Calculated properties

(0 0 1)-oriented SrMg2Ag surface (Cmcm), thickness t = 16.9 Å by mTASK => electronic DOS in a window of about ±0.2 eV centered on the Fermi energy 0.390 states/eV per atom